- BaSrRuNbO6 (space group P6_3/mmc), (11-24)-oriented surface: DFT-r2SCAN E_surf 1.3 J/m²
- LaMn2N2 (space group P-3m1), (20-21)-oriented surface: DFT-r2SCAN E_surf 1.3 J/m²
- magnesium orthosilicate (space group I4/mmm), (101)-oriented surface: DFT-r2SCAN (remark: perhaps lowered by a distortion) E_surf 0.5 J/m²
- KTlBr4 (space group P2_12_12_1), (111)-oriented surface: r2SCAN+rVV10 E_surf 0.2 J/m²
- Heusler Fe2VGa, (111)-oriented surface: DFT-r2SCAN E_surf 2.4 J/m²
- KTlBiF6 (space group P21/c), (311) surface: DFT-r2SCAN E_surf 0.3 J/m²
- MnIr3Ga2 (space group P-3m1), (10-13) surface: DFT-r2SCAN E_surf 2.0 J/m²
- Nb4Mn6NiBe (space group P-3m1), (11-21)-oriented surface, spin-paired calculation: DFT-PBEsol E_surf 3.4 J/m²
- ScNi2 (space group Fd-3m), (210) surface, no spin: DFT-r2SCAN E_surf 2.1 J/m²
- InSn2Sb (space group I-42d), (001)-oriented surface: r2SCAN+rVV10 E_surf 0.6 J/m²
- orthorhombic silicon disulfide (space group Ibam), (310)-oriented surface: DFT-r2SCAN E_surf 0.0 J/m²
- Zn2Co3IrS8 (space group P4_332), (111)-oriented surface, spin-paired calculation: DFT-r2SCAN (remark: may be polar) E_surf 1.2 J/m²
- BiZr2O2 (space group I4/mmm), (001)-oriented surface: DFT-r2SCAN E_surf 0.9 J/m²
- Ti5O7 (space group C2/m), (10-1)-oriented surface: DFT-r2SCAN E_surf 1.3 J/m²
- CaMnBeP2 (space group P21/m), (11-1) surface: DFT-r2SCAN E_surf 0.6 J/m²
- MgGaBi (space group P3m1), (01-11)-oriented surface: r2SCAN+rVV10 (remark: perhaps lowered by a distortion) E_surf 0.4 J/m²